crystal, case, functional, remark, transition-state energy (relative to the free gas and the empty glass) [eV], activation barrier (from the molecule's lowest state beside the bond) [eV]
organosilicate glass (SiCOH) with CH2 as a quarter of its bridges (modelled as Si32C16O48H32), "reaction Si-C + H2 → Si-H + H-C of one molecule with one Si-C bond, at one 1.87 Å bond picked for a low product, with the attacked Si bonded to 2 O and 2 C, and the leaving C to 2 H and 2 Si at angles of 107°, 111° and 116° to the bond", rev-vdW-DF2 on r2SCAN+rVV10 geometries, "barely checked against measurements; the glass is a bond-switching model; other bonds change too; probably about 0.2 eV too low, to judge by coupled cluster on molecules", 2.80, 2.95